r²SCAN run on TlY2CuSe4 [#160] finished: formation energy = -1.51 eV/atom
Our DFT code (PBEsol) run on Si: silicon with 1 As, 2 N and 1 H added, in charge state +1, structure 6ce1f7 finished: energy from the start = -0.50 eV
r²SCAN run on NaLaVO4 [#129] finished: computed band gap = 0.76 eV
Our DFT code (PBE-D4) run on Mg(fluoropyrazine)[Pt(CN)4] at +0.9% strain finished: binding of SO2 = 68.6 kJ/mol, binding of CO2 = 38.0 kJ/mol, density = 1.70 g/cm³, largest sphere that passes = 4.2 Å
VASP (PBEsol) run on Ru Σ7(21-30) with Hf finished: segregation energy = -2.27 eV per solute, embrittling potency = -0.284 eV per solute, segregation energy of the least bound solute = -2.27 eV, boundary expansion = 0.863 Å
r2SCAN+D4 run on TiOF (titanium(III) oxyfluoride) [#14] finished: formation energy = -3.41 eV/atom
learned potential, on a structure that it relaxed and DFT didn't run on Cu3CdZnIn [#160], (10-11) facet finished: adsorption energy of CH3 by a learned potential, which relaxed the structure = 0.60 eV
VASP (PBEsol with hybrid band edges) run on as-grown diamond (C) with 10^18.65 cm⁻³ B doping (growth temperature 1700 °C) (remark: an upper limit) finished: log10 of the compensating charge per cm³ = 12
GGA-PBE run on Ba2Sr2Cu13 [R-3m], (0001) surface finished: work function = 2.13 eV
HSE (25% exact exchange, 33% in cubic BN) defect energies in mass action run on BAs, doped with 10^18.75 cm⁻³ Be, grown at 900 °C with anion share 1 finished: log10 of the holes per cm³ = 18.75, log10 of the solubility per cm³ = 18.97, supersaturation = -0.104 eV
r²SCAN run on Sc3SnN [#221] finished: computed band gap = 0.00 eV
PBEsol line-up and work functions (HSE06 valence edge cancels) run on Pt electrode on GaP(110) with a spacer of AlP 2 planes thick finished: pinning slope S = 0.12
RPBE run on ThCr2Si2-type TbIr2Si2, (001) facet finished: barrier to splitting adsorbed N2 in RPBE = 0.56 eV, adsorption energy of whole N2 in RPBE = -0.32 eV, energy of N2's fragments side by side in RPBE = -2.20 eV
VASP (mBJ) run on +1.5%-strained GaInAs2 finished: radiative coefficient B = 0.263 10⁻¹⁰ cm³/s, log10 of the direct hole Auger coefficient Cp = -28.07 cm⁶/s, height of the lowest X or L valley = 0.566 eV
Our DFT code (PBE-D3) run on CHA-type SiO2 with 9 S bridges finished: refractive index = 1.593, static permittivity = 3.97, density = 1.72 g/cm³
r²SCAN run on Ba2Pt2SiAs [#4] finished: volume = 25.3 Å³/atom